DFT results

compound & system & theory & remark & calculated change in the band gap (undoped host with as many holes in jellium) [eV] & optical effective mass (undoped host with as many holes in jellium) [m_e] & unscreened plasma energy (undoped host with as many holes in jellium) [eV] \\
\hline
Si3Ge (P-4m2) with Ga on 0.521% of the Si sites (1.9×10²⁰ cm⁻³) & ordered alloy, periodic array of neutral dopants, site beside 2 Si and 2 Ge, at the undoped r2SCAN lattice, site symmetry mm2, no spin-orbit coupling & TASK on r2SCAN geometries & the same calculation in HSE06 missed its lab check; another form is close in energy, and other methods may prefer it & 0.004 & 0.287 & 0.952 \\